When a Zn atom (neighbours O at 1.94, 1.99 and 2.01 Å; H at 1.69 Å; nearest metal Zn at 2.88 Å; 1.69 Å from the defect) at interstitial H (charge -1; as H on metal; nearest metals Zn at 1.7 Å, Zn at 1.9 Å, In at 2.2 Å, Ga at 2.7 Å and Ga at 3.1 Å) in InGaZnO4 quenched into the amorphous state at 3 K ps⁻¹ is calculated with HSE06 on r2SCAN geometries (remark: such values missed their lab check; a learned potential made the glass; usually not the lowest form at this charge; includes a lasting rearrangement of the glass), the electric quadrupole interaction constant C_Q(⁶⁷Zn) is -21.1 MHz and the EFG tensor asymmetry is 0.62.